compound & symmetry & theory & ΔE$_{mix}$ vs. P3121 BaMgO$_{2}$ and P3121 BaCdO$_{2}$ [meV/atom] \\
\hline
monoclinic CdMg$_{2}$Ba$_{3}$O$_{6}$ & C2, monoclinic & WC & 0.514 \\